Calculated properties

compound  case  functional  remark  result
single Sn_Si defect 4.5 Å beneath the Si-terminated IrSi(011) surface  b < a < c setting  rev-vdW-DF2  a whole plane shifted sideways, so it may depend on the slab's size  height of Sn above the clean surface's top atoms -4.46 Å; displacement of Sn from the lattice site 0.40 Å; distance from Sn to the nearest Ir 2.58 Å; distance from Sn to the nearest Si 2.89 Å; Bader charge of Sn 0.86 e; largest displacement of a host atom 0.57 Å
single Sn_Si defect 5.1 Å beneath the Si-terminated PtSi(011) surface  b < a < c setting  rev-vdW-DF2  -  height of Sn above the clean surface's top atoms -5.07 Å; displacement of Sn from the lattice site 0.07 Å; distance from Sn to the nearest Pt 2.61 Å; distance from Sn to the nearest Si 2.99 Å; Bader charge of Sn 0.86 e; largest displacement of a host atom 0.22 Å
Sn substituting for one Ru atom at a depth of 4.3 Å in Al-terminated RuAl(100)  -  rev-vdW-DF2  -  height of Sn above the clean surface's top atoms -4.26 Å; displacement of Sn from the lattice site 0.04 Å; distance from Sn to the nearest Al 2.78 Å; distance from Sn to the nearest Ru 2.90 Å; Bader charge of Sn -0.43 e; largest displacement of a host atom 0.24 Å
single tin atom substituted into the iridium lattice 1.8 Å beneath the (100) face  -  rev-vdW-DF2  the real surface reconstructs, unlike this one  height of Sn above the clean surface's top atoms -1.81 Å; displacement of Sn from the lattice site 0.02 Å; distance from Sn to the nearest Ir 2.71 Å; Bader charge of Sn 1.13 e; largest displacement of a host atom 0.07 Å
single tin atom substituted into the molybdenum lattice 5.2 Å beneath the (111) face  -  rev-vdW-DF2  -  height of Sn above the clean surface's top atoms -5.08 Å; displacement of Sn from the lattice site 0.11 Å; distance from Sn to the nearest Mo 2.75 Å; Bader charge of Sn -0.18 e; largest displacement of a host atom 0.15 Å
single tin atom substituted into the tantalum lattice 2.2 Å beneath the (110) face  -  rev-vdW-DF2  -  height of Sn above the clean surface's top atoms -2.28 Å; displacement of Sn from the lattice site 0.04 Å; distance from Sn to the nearest Ta 2.91 Å; Bader charge of Sn -0.58 e; largest displacement of a host atom 0.10 Å
single tin atom substituted into the tungsten lattice 4.4 Å beneath the (110) face  -  rev-vdW-DF2  -  height of Sn above the clean surface's top atoms -4.42 Å; displacement of Sn from the lattice site 0.00 Å; distance from Sn to the nearest W 2.81 Å; Bader charge of Sn 0.01 e; largest displacement of a host atom 0.09 Å
Sn substituting for one Nb atom at a depth of 4.1 Å in Si-terminated NbSi2(10-12)  -  rev-vdW-DF2  -  height of Sn above the clean surface's top atoms -4.07 Å; displacement of Sn from the lattice site 0.08 Å; distance from Sn to the nearest Si 2.75 Å; distance from Sn to the nearest Nb 3.01 Å; Bader charge of Sn 0.25 e; largest displacement of a host atom 0.32 Å
one tin atom incorporated on the nickel sublattice of NiSi at 0.3 Å below the Ni/Si-terminated (111) face  tin atom shifts off its nominal site on relaxing, crystal axes b < a < c  rev-vdW-DF2  metastable, as the impurity lies lower away from the site  height of Sn above the clean surface's top atoms 1.46 Å; displacement of Sn from the lattice site 1.79 Å; distance from Sn to the nearest Si 2.77 Å; distance from Sn to the nearest Ni 2.99 Å; Bader charge of Sn 0.34 e; largest displacement of a host atom 0.43 Å
single Sn-for-Si substitution in the top atomic layer of the Si-terminated (112) facet of tetragonal-phase WSi2  -  rev-vdW-DF2  -  height of Sn above the clean surface's top atoms 0.67 Å; displacement of Sn from the lattice site 0.67 Å; distance from Sn to the nearest Si 2.87 Å; distance from Sn to the nearest W 2.91 Å; Bader charge of Sn 0.30 e; largest displacement of a host atom 0.10 Å
Sn in place of one Si atom 2.5 Å below the Si-terminated tetragonal MoSi2(112) surface  -  rev-vdW-DF2  -  height of Sn above the clean surface's top atoms -2.37 Å; displacement of Sn from the lattice site 0.12 Å; distance from Sn to the nearest Si 2.67 Å; distance from Sn to the nearest Mo 2.68 Å; Bader charge of Sn 0.22 e; largest displacement of a host atom 0.38 Å
Sn_Si defect 4.4 Å beneath the Co/Si-terminated (100) surface of CoSi  -  rev-vdW-DF2  -  height of Sn above the clean surface's top atoms -4.34 Å; displacement of Sn from the lattice site 0.05 Å; distance from Sn to the nearest Co 2.45 Å; distance from Sn to the nearest Si 2.79 Å; Bader charge of Sn 0.51 e; largest displacement of a host atom 0.18 Å
Sn in place of one Si atom in the top plane of the Si-terminated CoSi2(111) surface  -  rev-vdW-DF2  -  height of Sn above the clean surface's top atoms 0.64 Å; displacement of Sn from the lattice site 0.64 Å; distance from Sn to the nearest Co 2.57 Å; distance from Sn to the nearest Si 3.02 Å; Bader charge of Sn 0.43 e; largest displacement of a host atom 0.04 Å
Sn_Rh defect 2.3 Å beneath the Al/Rh-terminated (110) surface of RhAl  -  rev-vdW-DF2  metastable, as a structure with a displaced host atom lies over 1 eV lower  height of Sn above the clean surface's top atoms -1.94 Å; displacement of Sn from the lattice site 0.32 Å; distance from Sn to the nearest Rh 2.72 Å; distance from Sn to the nearest Al 2.73 Å; Bader charge of Sn -0.20 e; largest displacement of a host atom 0.50 Å
Sn_Co defect 0.2 Å beneath the Al/Co-terminated (110) surface of CoAl  Sn does not stay on-site when relaxed  rev-vdW-DF2  metastable, as the impurity lies lower away from the site  height of Sn above the clean surface's top atoms 1.12 Å; displacement of Sn from the lattice site 1.32 Å; distance from Sn to the nearest Al 2.81 Å; distance from Sn to the nearest Co 3.01 Å; Bader charge of Sn -0.40 e; largest displacement of a host atom 0.14 Å
Sn_Si in δ-Ni2Si(100) (Ni termination, depth 0.6 Å)  tin atom shifts off its nominal site on relaxing, crystal axes b < a < c  rev-vdW-DF2  -  height of Sn above the clean surface's top atoms 0.28 Å; displacement of Sn from the lattice site 0.90 Å; distance from Sn to the nearest Ni 2.48 Å; Bader charge of Sn 0.35 e; largest displacement of a host atom 0.20 Å
RuSi(110) (CsCl prototype, Ru/Si termination) with Sn on one Si site 2.1 Å deep  -  rev-vdW-DF2  -  height of Sn above the clean surface's top atoms -2.08 Å; displacement of Sn from the lattice site 0.03 Å; distance from Sn to the nearest Ru 2.56 Å; distance from Sn to the nearest Si 2.96 Å; Bader charge of Sn 0.78 e; largest displacement of a host atom 0.16 Å
Sn_Ti point defect 4.2 Å beneath the Al-terminated (110) surface of γ-TiAl  planes indexed using the cell with four atoms  rev-vdW-DF2  -  height of Sn above the clean surface's top atoms -4.11 Å; displacement of Sn from the lattice site 0.04 Å; distance from Sn to the nearest Ti 2.75 Å; distance from Sn to the nearest Al 2.92 Å; Bader charge of Sn -1.10 e; largest displacement of a host atom 0.11 Å
Sn in place of one Cu atom 3.5 Å below the Al-terminated θ-CuAl2(001) surface  -  rev-vdW-DF2  -  height of Sn above the clean surface's top atoms -3.18 Å; displacement of Sn from the lattice site 0.29 Å; distance from Sn to the nearest Cu 2.64 Å; distance from Sn to the nearest Al 2.75 Å; Bader charge of Sn -1.31 e; largest displacement of a host atom 0.54 Å
Sn in place of one Ni atom in the top plane of the ferromagnetic Ni(111) surface  -  rev-vdW-DF2  -  height of Sn above the clean surface's top atoms 0.59 Å; displacement of Sn from the lattice site 0.59 Å; distance from Sn to the nearest Ni 2.58 Å; Bader charge of Sn 0.41 e; change in the slab's magnetic moment -2.0 μB; largest displacement of a host atom 0.04 Å
Sn in place of one Pt atom in the top plane of the Pt(111) surface  -  rev-vdW-DF2  -  height of Sn above the clean surface's top atoms 0.27 Å; displacement of Sn from the lattice site 0.27 Å; distance from Sn to the nearest Pt 2.82 Å; Bader charge of Sn 0.93 e; largest displacement of a host atom 0.04 Å